* PbSi5C5Sn [Pm], fixed GeSi5C5Sn cell: DFT (PBE) DOS within ~0.4 eV of E_F 0.164 states/eV per atom
* Co3Ni4Ge4 [P3m1]: AM05 DOS within ~0.4 eV of E_F 0.835 states/eV per atom